First-principles data

Compound, Space group, Theory, Result
tetragonal Mg₂PtAu, "P4/mmm, #123", DFT (r2SCAN), interband ε2 at 0.5 eV 53; interband ε2 at 0.75 eV 39; interband ε2 at 1 eV 37; interband ε2 at 1.25 eV 37; interband ε2 at 1.5 eV 30; interband ε2 at 2 eV 14
monoclinic NaTlMnBr₄, "P2₁/m, #11", r2SCAN+U+rVV10, average Bader volume per Na atom 10.4 Å³; average Bader volume per Tl atom 32.1 Å³; average Bader volume per Mn atom 14.2 Å³; average Bader volume per Br atom 39.9 Å³